We ran r2SCAN+SOC on NbTi₂Te₅Se (space group Cm) and found that its theoretical energy band gap is 0.00 eV. We ran hybrid DFT (HSE06) on the (10-10) surface of SrScPt2Ga2 (space group P-3m1) (11.4 Å film) and found that its theoretical energy band gap is 0.00 eV. When ordered Cd₀.₂Mg₀.₄Zn₀.₄O (space group C2) is calculated with N12, the theoretical energy band gap is 1.70 eV. When a (010)-oriented surface of ordered Mg₀.₂₅Cd₀.₇₅S₀.₅Te₀.₅ (space group Cm) (10.9 Å thick) is calculated with hybrid DFT (HSE06), the theoretical energy band gap is 2.53 eV.